formula; symmetry; theory; lightness (L*); a* (CIELAB colour); CIELAB b*; chroma C*
lanthanum cobalt platinum nitride (La2CoPtN); P4/mmm, tetragonal; r2SCAN; 75; 1; 7; 7
intermetallic Ba2Pd2Zn; Immm, orthorhombic; r2SCAN; 73; -3; 6; 7
protactinium copper silicide (PaCuSi); P63/mmc, hexagonal; r2SCAN; 78; 2; 4; 4
intermetallic Rh4IrPd; P4/mmm, tetragonal; r2SCAN; 92; 0.00; 2; 2
intermetallic Nb6VCr; I4/mmm, tetragonal; r2SCAN; 83; -1; 4; 4
intermetallic BaCa2MgZn4; R-3m, rhombohedral; r2SCAN; 85; -2; 8; 8
vanadium monoboride (VB); I41/amd, tetragonal; r2SCAN; 78; 0.00; 1; 1
intermetallic Ti6Co2Ir; Immm, orthorhombic; r2SCAN; 81; 0.00; 2; 2
barium hafnium copper arsenide (BaHf2CuAs4); Cmcm, orthorhombic; r2SCAN; 73; -1; 2; 2
cerium technetium silicide (CeTcSi); Pnma, orthorhombic; r2SCAN; 79; 0.00; 2; 2
Ba3Ta2N5F2; I4/mmm, tetragonal; r2SCAN; 58; -6; 1; 6
intermetallic Cr2FeCo9; P4/mmm, tetragonal; r2SCAN; 84; 1; 0.00; 1
intermetallic Ag2Au6Zn; P42/mnm, tetragonal; r2SCAN; 92; -3; 35; 35
intermetallic Y6Rh5Ga; Immm, orthorhombic; r2SCAN; 70; 11; 6; 13
yttrium palladium germanide (YPdGe3); Cmmm, orthorhombic; r2SCAN; 79; 1; -1; 2
hafnium zirconium titanium nitride (Hf3Zr4TiN8); R-3m, rhombohedral; r2SCAN; 95; -3; 11; 11
calcium palladium antimonide (CaPd3Sb); Imma, orthorhombic; r2SCAN; 80; 0.00; 5; 5
intermetallic Pt3Sn2; Cmcm, orthorhombic; r2SCAN; 77; 2; -1; 2
intermetallic YZn4; I4/mmm, tetragonal; r2SCAN; 84; 2; -1; 2
intermetallic ZrTaNb3; Cmcm, orthorhombic; r2SCAN; 75; 6; -2; 7
intermetallic YAu4Al3; P4/mmm, tetragonal; r2SCAN; 85; 4; 7; 8
cobalt nickel indium carbide (CoNi2InC); P4/mmm, tetragonal; r2SCAN; 71; 0.00; 11; 11
intermetallic BaNiZn2; Cmcm, orthorhombic; r2SCAN; 79; 1; 5; 5
holmium platinum germanide (HoPtGe); Pnma, orthorhombic; r2SCAN; 72; -2; 5; 5
intermetallic Ca3PdSn5; P-62m, hexagonal; r2SCAN; 79; 0.00; -1; 1
intermetallic YbGaAl; P63/mmc, hexagonal; r2SCAN; 78; 2; 2; 2
PtSbS4; C2/m, monoclinic; r2SCAN+rVV10; 67; -2; -6; 7
Y8As3PS4; R-3m, rhombohedral; r2SCAN; 46; -8; -17; 19
Bi3InTe4; I4/mmm; r2SCAN+rVV10; 87; 0.00; -3; 3
sodium zinc fluoride (Na2ZnF5); Immm, orthorhombic; r2SCAN; 24; 22; -22; 31
Sr2Au6GaSi; R-3m; r2SCAN; 82; 0.00; 8; 8
magnesium rhodium palladium carbide (MgRh2PdC); P4/mmm, tetragonal; r2SCAN; 80; 0.00; 9; 9